At the r2SCAN level, a two-dimensional (2D) nanosheet of Ga6Te2SeS3 (remark: doubtful: the cell and its end members may not have kept one structure) shows a mixing energy relative to isostructural Ga2TeS and Ga2SeS sheets of -2.940 meV per atom.